Calculated properties

A sheet of Ga2TeSe was studied in GGA-PBEsol (remark: without LO-TO splitting), where its highest-frequency Γ mode without LO–TO splitting equals 297 cm-1. Within PET-OMat-S (machine-learned potential), MnFe₄Co₃ (Pm, monoclinic) (remark: without LO-TO splitting) is found to have a highest-frequency Γ mode without LO–TO splitting of 309 cm-1.